Simulation summary

Within ωB97M-V/C-PCM//B3LYP-D4, the aqueous cleavage of the Si-O bond of Si(SiH3)3-OH (a cluster model of silicon) by water (3 further explicit waters, in pure water, associative path) (remark: this method missed its lab check; the change with temperature is unreliable) is found to have a log10 of the Eyring rate per bond in s⁻¹ (80 °C, in pure water) of -4.6 and a log10 of the Eyring rate per bond in s⁻¹ (160 °C, in pure water) of -3.0.
aqueous-phase Si–N bond scission by HF + H3O⁺ in the SiCN model cluster SiF3-NHSi(CH3)3 (3 extra explicit H2O, [preassociated etchant] = 1 M, associative mechanism) was studied in LC-ωPBE-D3(BJ)/SMD//B3LYP-D4 (remark: this method missed its lab check; the change with temperature is unreliable; another path, with a much lower barrier, may be taken instead; ωB97M-V's Si-N barriers are far below those from measured etch rates), where its log10 of the Eyring rate per bond in s⁻¹ (80 °C, 1 mol/L of preassociated etchant) equals 1.9.